Q: What does detailed balance with unit sticking on rev-vdW-DF2 give for CpH adsorbed on Ni-terminated δ-Ni2Si(100) (axes b < a < c) (remark: this method missed its lab check on binding energies)?
A: The log10(kd/s⁻¹) for desorption at 200 °C is -4.3, the log10(kd/s⁻¹) for desorption at 300 °C is -0.4 and the log10(kd/s⁻¹) for desorption at 400 °C is 2.2.

Q: What does DFT-r2SCAN give for interstitial H in amorphous In-Ga-Zn-O with an In:Ga:Zn atomic ratio of 2:3:1 (average for O sites with 3 Ga nearest neighbors) (remark: a learned potential made the glass; not checked against measurements)?
A: The relative energy with respect to the average oxygen site, charge +1 is 0.11 eV.

Task: estimate the RPBE//r2SCAN+rVV10 result for the reaction Hf(OCH3)3* + F* + CH3OH(g) → Hf(OCH3)4* + HF(g) at a top Hf atom (originally bonded to 5 F and 1 O) on a-HfO₂ with 6.7 F/nm² (surface area of 1.19 nm² per cell) (remark: not checked against measurements; one patch of a glass that a learned potential made; the surface is metastable, as it has a lower form).
Answer: reaction energy of ligand uptake 0.62 eV

Task: estimate the PBEsol on r2SCAN+rVV10 geometries result for an antipolar Pbca Hf₀.₅Zr₀.₅O₂ (100) slab in vacuum (2 cation layers) (indexed with a = 10.0 Å, b = 5.2 Å, c = 5.1 Å, alternating Hf/Zr layers, no adsorbates) (remark: not checked against measurements).
Answer: surface energy (mean of both faces) 1.67 J m⁻², total energy relative to the bulk m-phase (P21/c) 1422.6 meV per cation, bulk energy of the parent phase with respect to monoclinic P21/c bulk 40.9 meV per cation and unsigned vacuum potential jump ΔV_vac between opposite faces 0.00 eV

Q: What does PBEsol on HSE06 geometries give for the O-vacancy pair (O(C)–V(C)) in 4H-carborundum [P6₃mc] (4H polytype, charge -1, spin 1/2, on the hexagonal site of C and the quasi-cubic site of C, about Cs symmetry, nucleus: O with 3 Si at 1.81 to 1.85 Å, part of the defect, 2.83 Å from the atom with the most spin)?
A: The Fermi contact hyperfine coupling a_iso of ¹⁷O is -73.1 MHz, the ¹⁷O anisotropic hfi parameter (A∥ − a)/2 is -1.12 MHz, the e²qQ/h for ¹⁷O is 6.33 MHz and the integrated spin magnetization in the atom's Voronoi volume is 0.027 electrons.

Task: estimate the HSE06 on r2SCAN geometries result for an H atom (neighbours Ga at 1.67 Å (which has 4 O), Ga at 1.81 Å (4 O); nearest O at 2.28 and 2.35 Å) at interstitial H (charge -1; as H on metal; nearest metals Ga at 1.7 Å, Ga at 1.8 Å, Ga at 2.5 Å, In at 2.8 Å and Ga at 3.2 Å) in a-InGaZnO₄ obtained at a quenching rate of 270 K ps⁻¹ (remark: such values missed their lab check, which had only other elements; a learned potential made the glass; usually not the lowest form at this charge; includes a lasting rearrangement of the glass).
Answer: ²H quadrupole coupling constant C_Q 0.055 MHz and ηQ 0.67

Q: What does ωB97M-V without VV10//ωB97X-D3(BJ) give for gaseous TeO3 (name: tellurium trioxide) (remark: not checked against measurements)?
A: The static isotropic electronic polarizability α_iso is 6.81 Å^3.

Task: estimate the rev-vdW-DF2 result for CH₃CH(CH₂)NC(CH₃)NCH(CH₃)CH₃/Co(0001) (remark: this method missed its lab check).
Answer: formation energy (gas-phase references: CH₄, NH₃, H₂) 5.74 eV

Task: estimate the DFT-HSE06 result for an O self-interstitial in α-aluminium oxide [R3̄c] (spin-polarized, total moment 0 μB at charge state 0 and 1 μB at charge state -1) (remark: one charge is never the lowest (negative U); from an extrapolated curve; such values missed their lab check).
Answer: Franck–Condon relaxation energy in charge state -1 after a vertical transition from charge state 0 4.66 eV and Huang–Rhys factor S for relaxation in charge state -1 from the geometry of charge state 0 70

Q: What does transition-state theory on r2SCAN+rVV10 give for the reaction Si-C + H2 → Si-H + H-C of one molecule with one Si-C bond in H-containing amorphous SiOCN (11 at.% H, simulated as Si₄₀O₄₀N₁₈C₁₀H₁₄) (at one 1.93 Å bond picked as typical, with the attacked Si bonded to 1 O, 1 N and 2 C, and the leaving C to 4 Si at angles of 102°, 107° and 113° to the bond) (remark: not checked against measurements; the glass is a bond-switching model; other bonds change too; no tunnelling or back reaction)?
A: The log10 of the attempt frequency in s⁻¹ at 900 °C, including the zero-point energy factor is 13.0.

Task: estimate the LAK on r2SCAN geometries result for an O atom (bonded to 2 In and 2 Zn; 2.85 Å from the defect) at an O vacancy (charge 0; the missing O was bonded to 4 Zn; nearest metals Zn at 1.5 Å, Zn at 1.9 Å, Zn at 2.2 Å, Zn at 2.3 Å and Zn at 3.3 Å) in amorphous indium-zinc oxide (1:3 In:Zn) (remark: such values missed their lab check; a learned potential made the glass; includes a lasting rearrangement of the glass).
Answer: ¹⁷O C_Q -2.27 MHz

Q: What does B2GP-PLYP-D3(BJ)//ωB97X-D3(BJ) give for gaseous OsO3F (name: fluorotrioxoosmium) (remark: not checked against measurements)?
A: The vertical IP is 9.28 eV, the adiabatic IE is 8.89 eV, the EA_v is 2.12 eV and the EA_ad is 3.32 eV.

Q: What does r2SCAN+rVV10 on rescaled PBEsol geometries give for the [1̄21̄0] step (for a miscut toward (0001)) on the (101̄1) surface of elemental ruthenium (Ru) [P6₃/mmc] ((101̄2) vicinal slab, no reconstruction, step height 1 layer, terrace width 6.0 Å, short first interlayer spacing on the terrace, lowest-energy step-edge termination (PBEsol), minimum coordination number 7 at Ru) (remark: such dipoles came out smaller than the few measured ones)?
A: The step dipole per period along the edge (positive values lower the work function) is 0.169 D.

Task: estimate the transition-state theory on HSE06-D3(BJ)//r2SCAN+rVV10 result for MoO2Cl2 adsorbed on Si(100)-(2×1) with Cl-Si-Si-Cl surface dimers (one Cl per dimer atom) (surface cell area 1.18 nm², p = 10 Pa) (remark: not checked against measurements).
Answer: log10 θ_mol,eq (fractional, non-reactive) at 250 °C -9.2

Task: estimate the harmonic transition-state theory on rev-vdW-DF2 result for the reaction Al(C2H5)* → Al* + C2H5* on Al/Ni-terminated NiAl(110) (remark: this method missed its lab check on barriers).
Answer: log10 of the rate constant of the forward reaction in s⁻¹ at 200 °C -2.5, log10 of the rate constant of the forward reaction in s⁻¹ at 300 °C 0.1, log10 of the rate constant of the forward reaction in s⁻¹ at 400 °C 1.8 and log10 of the reverse rate constant in s⁻¹ at 300 °C, per site at unit coverages 10.9

Q: What does HSE06 on r2SCAN+rVV10 geometries give for a (110)-oriented TiO₂/ZrO₂ superlattice in the rutile structure (fully relaxed P1̄ cell, repeat of 2 + 1 cation layers) (remark: not checked against measurements; the rutile cell can't hold a distortion that may lower it)?
A: The calculated VBM–CBM gap is 3.81 eV.

Q: What does r2SCAN (VASP) give for Sb_Au at the (111) CTB in gold (Au) [Fm3̄m] (referenced to the corresponding site in the bulk crystal) (remark: not checked against measurements)?
A: The site energy at 0.0 Å from the fault center (hexagonal stacking) is -0.054 eV, the site energy at 2.4 Å from the fault center (cubic stacking) is -0.041 eV and the site energy at 4.8 Å from the fault center (cubic stacking) is -0.006 eV.

Task: estimate the PBE0-D3(BJ) result for the gas-phase reaction RuHF4 → RuF3 + HF.
Answer: magnitude of the imaginary frequency at the transition state 1141 cm-1, TS Ru-H bond distance (cleaving bond) 1.615 Å, TS Ru-F bond distance (cleaving bond) 1.951 Å and transition-state F-H bond length (bond being formed) 1.407 Å

Task: estimate the binary-encounter-Bethe (BEB) theory on Hartree-Fock orbitals with an ωB97M-V threshold result for gaseous ZrH3 (name: zirconium trihydride) (remark: not checked against measurements; Hartree-Fock's electronic state may differ from DFT's).
Answer: Maxwellian-averaged ionization rate coefficient at an electron temperature of 2 eV 4.9e-16 m³/s, Maxwellian-averaged ionization rate coefficient at an electron temperature of 3 eV 3e-15 m³/s, Maxwellian-averaged ionization rate coefficient at an electron temperature of 5 eV 1.6e-14 m³/s and Maxwellian-averaged ionization rate coefficient at an electron temperature of 10 eV 6.4e-14 m³/s

Task: estimate the LDA on r2SCAN+rVV10 geometries result for a shorted capacitor of tetragonal (P42/nmc) HfO2 (100) between Si-ended CoSi2(001) electrodes (8 cation planes thick, clamped to the polar phase's lattice, pseudocubic indices, fourfold axis in the plane along the polar phase's long axis, fluorite-type CoSi2 strained to fit the film, abrupt single-domain model) (remark: the same calculation in HSE06 missed its lab check; the electrode is strained by up to 5.6%; the film's middle turned polar).
Answer: interfacial EC − EF (top and bottom average) 1.57 eV and ΦBp (mean of top and bottom interfaces) 2.68 eV

Task: estimate the r2SCAN+rVV10 result for bis(1-dimethylamino-2-methyl-2-propoxo)nickel adsorbed on α-cristobalite SiO2(101) with 4.9 single silanols per nm² (coverage 0.61 per nm², intact).
Answer: shortest O-H···O hydrogen bond length, from surface H to acceptor O 1.52 Å, largest change in d(C–O) from the free to the adsorbed molecule 0.023 Å, largest change in d(Ni–N) from the free to the adsorbed molecule 0.019 Å and largest change in d(Ni–O) from the free to the adsorbed molecule 0.017 Å

Task: estimate the PBEsol ΔSCF on HSE06 geometries result for an O atom (bonded to 2 Si at 1.62 to 1.65 Å with an angle of 150°; 3.5 Å from the defect's centre; 0.1 Å into the amorphous SiO2 from the interface) at a Si dangling bond (backed by three Si, a centre of the Pb family) (charge 0; spin moment 1 μB; 1.2 Å into the Si from the interface) in a stack of SiO2 on Si(110) (model 2) (remark: atoms' shifts narrowly missed their lab check; one small model of the interface; the mean of any spin-split line).
Answer: O 1s XPS peak shift toward higher binding energy from the average position inside the amorphous SiO₂ before the defect is introduced -1.01 eV

Task: estimate the PBEsol on HSE06 geometries result for the H-N pair (Hᵢ–Nᵢ) in aluminium nitride (AlN) (charge -1, spin 1/2, about Cs symmetry, nucleus: Al with 5 N at 1.92 to 1.99 Å, 1.94 Å from the atom with the most spin, mean of 2 alike) (remark: this charge is never the stable one; the isotropic part lacks core polarization).
Answer: a_iso(²⁷Al) -17.7 MHz and axial hyperfine coupling constant b of ²⁷Al with A∥ = a + 2b 2.10 MHz

Q: What does ωB97M-V//ωB97X-D3(BJ) give for the gas-phase dissociative electron attachment e⁻ + Co(allyl)(CO) → Co(CO)⁻ + allyl (remark: not checked against measurements; spin-contaminated)?
A: The minimum energy thermochemically required for the reaction at 0 K is 2.03 eV.

Q: What does rev-vdW-DF2 give for solid-phase Hf(BH₄)₄ (P4̄3m molecular crystal, 1 f.u. per primitive unit cell, hypothetical packing using the Zr analogue as template) (remark: the crystal has an imaginary mode)?
A: The ρ is 2.054 g/cc and the lattice constant is 5.772 Å.

Task: estimate the PBE0-D3(BJ)//ωB97X-D3(BJ) result for the gas-phase dissociative electron attachment e⁻ + CCl2I2 → CCl2I⁻ + I (remark: not checked against measurements).
Answer: minimum energy thermochemically required for the reaction at 0 K -0.51 eV

Q: What does r2SCAN+rVV10 give for tetragonal (P42/nmc) HfO2 with La on 12.5% of the cation sites and Ta on 12.5% of the cation sites (stress-free, one quasi-random Hf24La4Ta4O64 cell) (remark: the tetragonal cell is distorted, and is tetragonal only on average)?
A: The mass density is 9.881 g/cc and the effective polar phonon frequency is 227 cm-1.

Task: estimate the DFT-r2SCAN result for Zr at a Σ = 11 (332)[11̄0] symmetric tilt GB in body-centred cubic Mo (substitutional at a Mo site 2.5 Å from the GB plane, one solute per 0.93 nm²) (remark: this method missed its lab check).
Answer: E_seg relative to a substitutional site in bulk Mo (negative if bound) -0.46 eV

Task: estimate the scalar-relativistic PBE0 result for a two-atom system of uncharged Cu and Lu in free space (head-on impact, CM-frame energies, lowest electronic state obtained) (remark: not checked against measurements).
Answer: closest-approach distance at 1000 eV 0.644 Å and closest-approach distance at 3000 eV 0.4695 Å

Q: What does HSE06-D3(BJ)//r2SCAN+rVV10 give for the etch reaction MgCl2(s) + H2O(g) → MgCl(OH)(g) + HCl(g) of bulk MgCl2 [R-3m] (remark: only r2SCAN+rVV10 has a lab check's verdict)?
A: The energy of the overall reaction per atom removed is 3.69 eV.

Q: What does rev-vdW-DF2 give for cyclo-CCH(O)CH₂CH₂CCHCH₂CH adsorbed on Rh(211) (remark: this method missed its lab check)?
A: The formation energy (gas-phase references: H₂O, CH₄, H₂) is 6.88 eV.

Task: estimate the transition-state theory on ωB97M-V//PBE0-D3(BJ) result for the gas-phase reaction Ge(nPr)4 → GeH(nPr)3 + propene (remark: not checked against measurements).
Answer: log10[k∞(200 °C)/s⁻¹] -26.2, log10[k∞(300 °C)/s⁻¹] -19.1 and log10[k∞(400 °C)/s⁻¹] -14.2